Computed values

1. hexagonal MoTaS4 (P-6m2), -1% [0001] uniaxial strain: r2SCAN+rVV10 density of states within about 0.2 eV of the Fermi energy 0.389 states/eV per atom, E_strained − E_unstrained 0.425 meV atom⁻¹, axial stress under uniaxial loading (tensile positive) -0.574 GPa
2. L12 Ni3Sn, (001)-plane biaxial strain: +1%: optB88-vdW (remark: doubtful: the average over energy may be far from the value at the Fermi level itself, and can even change the other way) density of states within about 0.2 eV of the Fermi energy 0.731 states/eV per atom